DFT results

PtAg6Au8 (space group R-3) was studied in r²SCAN, where its Fermi-level DOS projected onto Pt 5d orbitals (per eV per Pt atom) equals 0.39, its Fermi-level DOS projected onto Ag 4d orbitals (per eV per Ag atom) equals 0.047 and its Fermi-level DOS projected onto Au 5d orbitals (per eV per Au atom) equals 0.082.
Within r²SCAN, orthorhombic In9Cu2Y3 (space group Immm, orthorhombic) is found to have a Fermi-level DOS projected onto Y 4d orbitals (per eV per Y atom) of 0.81, a Fermi-level DOS projected onto Cu 3d orbitals (per eV per Cu atom) of 0.098, a Fermi-level DOS projected onto In 5s orbitals (per eV per In atom) of 0.062 and a Fermi-level DOS projected onto In 5p orbitals (per eV per In atom) of 0.19.